First-principles data

1. (110)-oriented Cs₂PtH₃F₃ surface (Fmm2), 6.2 Å thick: PBEsol surface energy γ 0.15 J m⁻²
2. 3R-WS2 (R3m), As substituting for S (site 1 of 2), 1 in 24: PET-OMAD-S+D3(BJ) (machine-learned potential) substitution energy 1.73 eV
3. (010)-oriented LiAsSe₂ surface (Cc), 10.8 Å thick: PBEsol CBM depth below vacuum 4.45 eV
4. (110)-oriented β-GaN surface, 4.8 Å thick: vdW-DF CBM depth below vacuum 4.36 eV [measured: GaN (wurtzite, P63mc): electron affinity = 4.2 eV]